Task: estimate the r2SCAN result for double perovskite Ba2MgO6U(100) surface (terminated by half a plane of Ba2O2, with MgUO4 beneath, from the bulk band edges).
Answer: electron affinity 1.89 eV

Q: What does HSE06 give for melilite-type Na2O7V2Zn(101) surface (terminated by O (out of 3 O), with Na, 2 O (out of 3 O) and V beneath, from the bulk band edges)?
A: The electron affinity is 3.74 eV.

Task: estimate the r2SCAN+rVV10 with HSE06 band edges result for the Fe(Sr) defect in rock-salt SrTe.
Answer: unpaired electrons (charge +1) 5, unpaired electrons (charge 0) 4 and unpaired electrons (charge -1) 3

Task: estimate the r2SCAN+rVV10 result for alpha-H2O4U(001) surface (OH-terminated, with O beneath, from the bulk band edges).
Answer: electron affinity 5.17 eV